* InCuPdTi in F4̄3m, (110) face, 4.4 Å film: MACE-MPA-0 (machine-learned potential) surface formation energy 1.10 J m-2
* Hf2Ge in I4/mcm, Be substituting for Ge, 12.5% Be: HSE06 density of states within about 0.4 eV of the Fermi energy 0.423 states/eV per atom
* CdNa₄As₂ in R3̄m, V_Na⁰ defect (9-fold site), 28-atom cell, from the pure elements: PET-OMat-S (machine-learned potential) E_form 1.46 eV
* Fe4ZnGa in C2/m, (110) surface, 7.0 Å film: r2SCAN net magnetization 1.68 Bohr magnetons per atom
* GeSSe in Pmm2, two-dimensional (2D) nanosheet, 3 layers: r2SCAN+D3(BJ) (remark: doubtful: the gap is so narrow that the bands may be crossed or inverted) calculated smallest direct gap 0.130 eV
* Au₄Y₄SiGe₃ in Cm: PBEsol isotropic aggregate VS 2.374 km/s, ΘD (elastic) 289.6 K
* 1T-PtSe2 in P-3m1, Lu substituting for Pt, 1 in 9: HSE06+D3(BJ) density of states within about 0.4 eV of the Fermi energy 0.176 states/eV per atom
* TlCl₂Br in Cm: r2SCAN+D3(BJ) conduction-band effective mass 0.50 m0